Computed values

## F on S's site in free-standing monolayer 1T-ZrS2
dielectric-dependent range-separated hybrid r2SCAN results
equilibrium charge state at midgap: 1 e
most positive stable charge state: 1 e
minimum stable defect charge q$_{min}$: 0.00 e

## HfF$_{2}$Cl + F channel of gas-phase HfF$_{3}$Cl dissociation
B2GP-PLYP-D3(BJ)//ωB97X-D3(BJ) results
remark: not checked against measurements
energy required to break the bond at T = 0 K: 6.90 eV

## the reaction CH3C(O)CHCHCHC* → CH2C(O)CHCHCHC* + H* on Rh(211)
rev-vdW-DF2 results
remark: not checked against measurements
reaction energy with each species adsorbed separately: 0.02 eV

## amorphous HfO$_{2}$ surface with an OH density of 6.7 nm⁻², MoO2Br2 adsorbed, 1.19 nm² cell
ωB97M-V//r2SCAN+rVV10 results
remark: not checked against measurements; one patch of a glass that a learned potential made
adsorption energy of the intact molecule, negative when bound: -2.05 eV

## Al at Hf's lattice site in an m-HfO$_{2}$(010) stack between TiN(001) electrodes, excess O 3.7 nm⁻², 10.8 Å from the electrode's outer plane at interface 2, in the monoclinic HfO2, at a site bonded to 7 O, 9.4×10¹³ per cm²
LAK results
remark: one site in one model
defect charge state q at the Fermi level of the electrode: -1 e
number of electrons the electrode gains from the defect, from Bader analysis: -0.48
atoms-in-molecules (AIM) net charge on the aluminum atom: 2.60 e

## interstitial oxygen in amorphous InGaZnO$_{4}$ quenched at 270 K/ps, at a site where it rests at charge 0 as a peroxide ion, with O bonded to In at 2.17 Å, In at 2.23 Å, In at 2.24 Å, and O bonded to Ga at 1.90 Å, In at 2.25 Å, Fermi level at the conduction band minimum, against ½O2
r2SCAN results
remark: a learned potential made the glass; not checked against measurements, and a related check on crystals missed; a single hole may be bound too weakly; one site in one model; a lower form of another sort isn't counted
formation energy at charge -1: 0.28 eV

## amorphous In-Ga-Zn-O (In:Ga:Zn = 1:1:2), Ga atom (bonded to 6 O; to 5 O without the defect; 3.96 Å from the defect) at interstitial H (charge -1; as H on metal; nearest metals Zn at 1.7 Å, Zn at 1.7 Å, Ga at 2.5 Å, Zn at 3.0 Å and Ga at 3.2 Å)
r2SCAN results
remark: not checked against measurements; a learned potential made the glass; usually not the lowest form at this charge; without the cell's charged background, about 0.2 eV higher per unit of positive charge; with the core hole its sign may differ
Ga 1s BE shift (initial state only) vs. mean Ga BE of the defect-free film: -0.13 eV
ΔE$_{B}$(Ga 1s, initial state) with respect to the same site in the defect-free cell: -0.37 eV

## zinc-blende GeSi (F-43m), Ca on Si's site, ordered model, neutral, Ca relaxed off the site, 1e20 defects/cm³
PBEsol (partly with r2SCAN force constants) + T-matrix and Boltzmann transport results
remark: the same calculation in r2SCAN missed its lab check; rough, as its electronic state depends on the k-points; the real, disordered material conducts heat much less well; rough, as an atom is too loosely held to be harmonic; rough, as it relaxed to another structure than r2SCAN's; that move may be an artifact of one k-point; rough, as its distortion may be an artifact of one k-point; sensitive to a small gap between the defect's levels
average phonon-defect scattering rate at 0.5 THz due to force-constant changes only: 0.63 ns⁻¹
average phonon-defect scattering rate at 1 THz due to force-constant changes only: 27 ns⁻¹
average phonon-defect scattering rate at 1.5 THz due to force-constant changes only: 230 ns⁻¹
average phonon-defect scattering rate at 2 THz due to force-constant changes only: 160 ns⁻¹
average phonon-defect scattering rate at 3 THz due to force-constant changes only: 150 ns⁻¹
average phonon-defect scattering rate at 4 THz due to force-constant changes only: 120 ns⁻¹

## amorphous In-Ga-Zn-O (In:Ga:Zn = 3:1:2), Ga atom (bonded to 5 O; 2.62 Å from the defect) at interstitial H (charge -1; as a hydroxyl; nearest metals Zn at 2.5 Å, Ga at 2.6 Å, Zn at 2.6 Å, Zn at 2.6 Å and In at 2.7 Å)
r2SCAN results
remark: not checked against measurements; a learned potential made the glass; it may ionize in a larger cell; metals trap two of the electrons, and in HSE06 such forms are almost never as stable as charge +1; includes a lasting rearrangement of the glass; without the cell's charged background, about 0.2 eV higher per unit of positive charge; with the core hole its sign may differ
Ga 1s BE shift (initial state only) vs. mean Ga BE of the defect-free film: 0.01 eV
ΔE$_{B}$(Ga 1s, initial state) with respect to the same site in the defect-free cell: -0.35 eV

## second transition state in the aqueous oxidation of the Si-Ge bond of Si(GeH3)(OH)2-GeH3 (a cluster model of SiGe) by H2O2 with F⁻, 3 further explicit waters, etchant at 1 mol/L, its parts already together, multistep oxidation; at this point: Si-Ge breaks
B3LYP-D4/C-PCM results
remark: the vibrations don't confirm a saddle
Si(central)–Ge(leaving) bond length: 3.298 Å

## gas-phase ion-pair formation e⁻ + InMe2(NEt2) → InMe2⁻ + NEt2⁺ (rearranged) + e⁻
ωB97M-V//ωB97X-D3(BJ) results
remark: not checked against measurements
thermodynamic threshold energy at 0 K: 6.52 eV

## neutral Co atom interacting with a neutral Tl atom in vacuum, lowest electronic state found, relative to the separate atoms
scalar-relativistic PBE0 results
remark: not checked against measurements
V(r = 0.8 Å): 467.9 eV
V(r = 0.9 Å): 288.0 eV

## gas-phase silyl group transfer between MoO$_{2}$Br$_{2}$ and SiH$_{4}$ producing MoO$_{2}$(SiH$_{3}$)Br and HBr
transition-state theory with Eckart tunneling on PBE0-D3(BJ)//ωB97X-D3(BJ) results
remark: not checked against measurements
log10 of the high-pressure-limit rate constant (cm³ molecule⁻¹ s⁻¹) at 100 °C: -33.4
log10 of the high-pressure-limit rate constant (cm³ molecule⁻¹ s⁻¹) at 200 °C: -29.0
log10 of the high-pressure-limit rate constant (cm³ molecule⁻¹ s⁻¹) at 300 °C: -26.0
log10 of the high-pressure-limit rate constant (cm³ molecule⁻¹ s⁻¹) at 400 °C: -23.9

## gaseous AlMe2(NSi2H6), name: (disilylamido)dimethylaluminium
CCSD(T)//ωB97X-D3(BJ) results
ionization energy without geometry relaxation: 9.74 eV

## bare W(110) surface, HfCl4 adsorbed on a full inhibitor layer of pyrrole (bound by pyrrole → C4H4N* + ½ H2; 4.7 per nm²), less one molecule per cell,, 1.48 nm² cell
rev-vdW-DF2//r2SCAN+rVV10 results
remark: not checked against measurements
adsorption energy of the intact molecule, negative when bound: -1.22 eV

## the reaction Ti(N(CH3)2)2Cl2* + H* → Ti(N(CH3)2)2Cl* + HCl* on Al-terminated Al3Ti(110)
optB88-vdW//rev-vdW-DF2 results
remark: the same calculation in rev-vdW-DF2 missed its lab check
transition-state energy relative to the separately adsorbed reactants: 1.90 eV

## neutral H atom interacting with a neutral Rh atom in vacuum, lowest electronic state found, spin-unrestricted
scalar-relativistic r2SCAN results
net number of unpaired electrons at 1.2 Å: 2
net number of unpaired electrons at 1.3 Å: 2

## alpha-quartz silicon(IV) oxide, iridium incorporated on the silicon sublattice (Ir$_{\mathrm{Si}}$), in the growth that favours it most, with chemical potentials relative to the elements of -0.66 eV for Ir and -6.86 eV for Si
r2SCAN with HSE06 band edges results
remark: not converged with the cell's size; an unsure finite-size correction; not checked against measurements
formation energy at the VBM for charge state +2: 1.14 eV
formation energy at the VBM for charge state -2: 15.12 eV
formation energy at the VBM for charge state -3: 22.23 eV
formation energy at the VBM for charge state -4: 29.51 eV

## the reaction Ni(EtCp)* → Ni* + (EtCp)* on Ni/Si-terminated NiSi(111)
harmonic transition-state theory on r2SCAN+rVV10//rev-vdW-DF2 results
remark: the same calculation in rev-vdW-DF2 missed its lab check on barriers; the saddle has no imaginary mode on a rigid slab; DFT didn't follow the whole path
lg(k$_{fwd}$/s⁻¹) at 200 °C: 2.5
lg(k$_{fwd}$/s⁻¹) at 300 °C: 4.3
lg(k$_{fwd}$/s⁻¹) at 400 °C: 5.5
log10 of the reverse reaction rate per site in s⁻¹ at unit coverages and 300 °C: 2.0

## H interstitial in amorphous In-Ga-O (In:Ga = 1:1)
HSE06 (relaxed in HSE06) results
remark: a learned potential made the glass; not checked against measurements; leaves out levels buried in the valence band; some of its traps are shallow in r2SCAN, and may ionise in a larger cell
standard deviation over sites of the filled Kohn-Sham defect level (charge -1, as a hydroxyl beside two trapped electrons): 0.36 eV

## Ba-substituted polar orthorhombic ZrO$_{2}$ with Ba on 3.12% of cation sites and 1.56% of the O sites vacant to compensate it, (111) film at +1% biaxial strain, one quasi-random Zr31BaO63 cell, single domain, axis 1 the long one and 3 along the polarization as counted from fluorite
PBEsol results
remark: not checked against measurements
piezoelectric modulus d$_{33}$,f of a laterally clamped film along the surface normal: -2.12 pm/V

## a free-standing (112) film of 4 cation layers cut from tetragonal (P42/nmc) Hf0.5Zr0.5O2, indexed on a 3.6 × 3.6 × 5.2 Å cell, Hf and Zr in alternate planes, bare
LDA on r2SCAN+rVV10 geometries results
remark: not checked against measurements
E(parent bulk) − E(monoclinic P21/c bulk): 84.7 meV per cation

## gas-phase reaction YCp2(NHMe) → YCp2 + NHMe
ωB97M-V//PBE0-D3(BJ) results
remark: not checked against measurements
bond dissociation enthalpy at 298 K: 391.6 kJ/mol
free energy change ΔG for the reaction at 298 K, 1 bar: 337 kJ/mol
free energy change ΔG for the reaction at 500 K, 1 bar: 298 kJ/mol
free energy change ΔG for the reaction at 700 K, 1 bar: 261 kJ/mol

## the gas-phase oxidative addition CoCp(CO) + CH4 → CoH(CH3)Cp(CO)
ωB97X-D3(BJ) results
atomic charge of Co in the first reactant from Hirshfeld population analysis: 0.15 e
C–H interatomic distance for the bond undergoing reaction in the second reactant: 1.10 Å
Mayer bond order of the reacting C-H bond in the second reactant: 1.00
Hirshfeld charge at the C center of the second reactant: -0.17 e